Computed values

When trigonal ordered In0.5Al0.5P (P3m1) (+0.5% (0001) biaxial strain) is calculated with PBE, the out-of-plane strain normal to (0001) is -0.243 %.
We ran PBEsol on trigonal Ta2W2MoN5 (P3m1) (+1.6% (0001) biaxial strain) and found that its out-of-plane strain normal to (0001) is -0.925 %.
When rhombohedral ordered Hf0.5Zr0.5N (R-3m) (-2.25% (0001) biaxial strain) is calculated with PBEsol, the out-of-plane strain normal to (0001) is 1.992 %.
We ran rev-vdW-DF2 on Sn2Si4C5Ge (P3m1) (+1% biaxial strain in the (0001) plane) and found that its out-of-plane strain normal to (0001) is -0.156 %.
When HfZrSe4 (P-3m1) (-1% biaxial strain in the (0001) plane) is calculated with PBE+D3(BJ), the out-of-plane strain normal to (0001) is 0.400 %.
We ran PBEsol on Co9Cu5 (P3m1) (-0.8% biaxial strain in the (0001) plane) and found that its out-of-plane strain normal to (0001) is 0.512 %.
When trigonal In3P2Sb (P3m1) (-2% (0001) biaxial strain) is calculated with PBEsol, the out-of-plane strain normal to (0001) is 1.249 %.
We ran PBE on hexagonal LaYBr3Cl3 (P-6) (+1.5% (0001) biaxial strain) and found that its out-of-plane strain normal to (0001) is -1.413 %.